First-principles data

diamond cubic Si (space group Fd-3m), Sb–O defect pair (Sb_Si–Oᵢ), charge +1, C1 but nearly Cs symmetry, local vibrational mode: the highest of 2, an asymmetric Si-O-Si stretch by r²SCAN -> mode frequency (harmonic) 1165 cm^-1, harmonic frequency calculated in the 64-atom host supercell with one k-point 1151 cm^-1, harmonic wavenumber after ¹⁶O → ¹⁸O isotopic substitution of the defect's oxygen 1111 cm^-1